DFT results

According to PBE+D3, the (11-20) surface of InGaP2 [P3m1] (8.0 Å film) has an ionisation energy of 5.44 eV. At the DFT-PBE level, the (110) surface of L10 FePd [P4/mmm] (3.8 Å film) shows an E_vac − E_F of 4.65 eV. At the DFT-PBE level, a (10-10)-oriented surface of hexagonal Pd6Ge2Si [#189] (film thickness 17.4 Å) shows a mean nearest-neighbor separation of 2.511 Å, a distance between the top and bottom atomic planes of the slab of 15.71 Å and a minimum distance between any two atoms of 2.422 Å. At the DFT-PBE level, a (111)-oriented surface of elemental silicon (Si) (H-capped slab of thickness 6.3 Å) shows an ionisation energy of 4.93 eV. According to SevenNet-0 (machine-learned potential), neutral V_{Na} in rhombohedral NaLaOSe [#160] (28-atom supercell, referenced to the pure elements) has a formation energy E_f of 1.93 eV. At the DFT (LDA) level, monoclinic Li12Cl9I2Br [#12] shows a m_h* (harmonic average over directions) of 0.590 m₀ and a formation energy referenced to the R-3m phases of Li4Cl3Br and Li4Cl3I of 1.819 meV atom⁻¹. At the DFT-PBEsol level, the (010) surface of Hg2Zn3S4Se [Imm2] (7.9 Å film) shows a mean nearest-neighbor separation of 2.341 Å, a distance between the top and bottom atomic planes of the slab of 6.446 Å and a minimum distance between any two atoms of 2.269 Å. According to MACE-MPA-0 (machine-learned potential), monoclinic W2Mo5 [#12] has an arithmetic mean of the Voigt and Reuss shear moduli of 124.2 GPa, a Hill-averaged Young's modulus of 330.7 GPa, a Voigt-Reuss-Hill Poisson ratio ν_VRH of 0.332, a v_L (polycrystal) of 6.218 km s⁻¹, a polycrystalline shear wave velocity of 3.122 km s⁻¹ and a Θ_D (elastic) of 415.6 K. At the DFT-PBE level, the (11-20) surface of CaCd2As2 [P-3m1] (6.7 Å film) shows an electron affinity (EA) of 4.20 eV. At the DFT (LDA) level, the (10-10) surface of TiCrP [P-62m] (11.1 Å film) (remark: doubtful: it includes the strain energy of another functional's geometry) shows a γ_surf of 3.12 J/m². According to DFT-PBE, neutral V_{Au} in rhombohedral PtAuIn4 [#166] (supercell of 24 atoms) has a D(E) averaged from about 0.4 eV below to about 0.4 eV above E_F of 0.406 states/eV per atom. At the DFT-PBE level, a (010)-oriented surface of orthorhombic NbMo5 [#65] (film thickness 8.9 Å) shows a D(E) averaged from about 0.2 eV below to about 0.2 eV above E_F of 0.869 states/eV per atom. According to DFT-PBE, neutral F_{i} in tetragonal Na2HgO2 [#139] (supercell of 25 atoms) has a largest displacement magnitude among host-lattice atoms of 0.132 Å. According to DFT (LDA), the (110) surface of NaSi2N3 [Cmc21] (14.3 Å film) has an electron affinity (EA) of 1.56 eV. According to DFT-PBEsol, the (010) surface of FeCoB2 [Pmc21] (11.8 Å film) has a net magnetization of 0.43 μ_B/atom. According to LAK, a (110)-oriented surface of cubic boron nitride (BN) [#216] (film thickness 6.4 Å) (remark: doubtful: it includes the strain energy of another functional's geometry) has a γ_surf of 2.87 J/m². According to DFT-PBE, a (001)-oriented surface of orthorhombic WMo [#74] (film thickness 4.5 Å) has an E_vac − E_F of 4.46 eV. At the SevenNet-0 (machine-learned potential) level, the (100) surface of FeNiB2 [I-4m2] (5.9 Å film) shows a γ_surf of 2.03 J/m². According to SCAN, ilmenite magnesium metastannate has a calculated minimum direct band gap of 3.528 eV. At the PBE+rVV10L level, a (001)-oriented surface of monoclinic lutetium orthotantalate (LuTaO4) [#13] (film thickness 7.9 Å) shows an ionisation energy of 6.33 eV. According to PW91, the (110) surface of Ge [Ia-3] (10.0 Å film, hydrogen-capped) (remark: doubtful: it includes the strain energy of another functional's geometry) has a surface energy γ relative to the bulk crystal and gas-phase H2 of 0.225 J/m². At the DFT-r2SCAN level, a (101)-oriented surface of tetragonal LaMn2Si2 [#139] (film thickness 11.1 Å) (remark: doubtful: it includes the strain energy of another functional's geometry) shows a γ_surf of 1.52 J/m². According to DFT-r2SCAN, SrPbNb2O6 [Fm-3m] has a bulk modulus K of 193 GPa. At the MACE-MPA-0 (machine-learned potential) level, a (010)-oriented surface of orthorhombic PdNiSi2 [#31] (film thickness 5.4 Å) shows a γ_surf of 1.54 J/m².